DFT results

Formula & Symmetry & Theory & Excess of the least direct gap over the band gap by DD-r2SCANH [eV] \\
\hline
tetragonal Ti$_2$PbK$_2$O$_6$ & I4/mmm & DD-r²SCANH with spin-orbit coupling & 0.00 \\
Zn11SnTe8Se4 & P1 & DD-r²SCANH with spin-orbit coupling & 0.48 \\